DFT results

According to HSE, a neutral N interstitial in NpSbSe [P4/nmm] (24-atom cell, from the pure elements) (remark: doubtful: it includes the strain energy of another functional's geometry) has an E_form of 1.99 eV.
According to SevenNet-l3i5 (machine-learned potential), a neutral Al-on-S antisite (site 2 of 3) in Li5AlS4 [P21/m] (40-atom cell, from the pure elements) has an E_form of 5.16 eV.
At the PET-MAD-S 1.6 (machine-learned potential) level, Pd_Pt[0] in PtPd₄Cu₃ [Pmma] (32-atom cell, from the pure elements) shows an E_form of 0.15 eV.
According to SevenNet-0 (machine-learned potential), V_Sn[0] in CaCu₃Sn₄O₁₂ [Im-3] (40-atom cell, from the pure elements) has an E_form of 5.85 eV.
According to TM, Ge_Sn[0] in ordered Sn₀.₂₅Ge₀.₃₇₅Si₀.₃₇₅ [Amm2] (32-atom cell, from the pure elements) (remark: doubtful: it includes the strain energy of another functional's geometry) has an E_form of -0.18 eV.
According to HSE, V_Pt[0] (site 1 of 4) in Pt₄NiCuAl₉ [Cm] (45-atom cell, from the pure elements) (remark: doubtful: it includes the strain energy of another functional's geometry) has an E_form of 2.25 eV.
According to MS0, Vac_Au[0] in V₃Au₂ [I4/mmm] (25-atom cell, Au-rich) (remark: doubtful: it includes the strain energy of another functional's geometry) has an E_form of 1.80 eV.
At the r²SCAN level, Sc_Hf[0] in ScHf₂Co₄Si₄ [C2/m] (33-atom cell, from the pure elements) shows an E_form of 0.27 eV.
According to GGA-PBEsol, Ir_Ti[0] in TiTaIr₂ [P4/mmm] (32-atom cell, from the pure elements) (remark: doubtful) has an E_form of 0.32 eV.
At the SevenNet-l3i5 (machine-learned potential) level, Au_Ge[0] (site 2 of 3) in La₂MnAu₃Ge₄ [P-4m2] (30-atom cell, from the pure elements) shows an E_form of 0.00 eV.
According to GGA-PBEsol, Siᵢ[0] in Ca₂Pt₃ZnSi₄ [P-4m2] (40-atom cell, from the pure elements) has an E_form of 2.39 eV.
According to DFT-LDA, Cᵢ[0] in ScCu₅Ga₇ [C2] (26-atom cell, from the pure elements) (remark: doubtful: it includes the strain energy of another functional's geometry) has an E_form of 2.87 eV.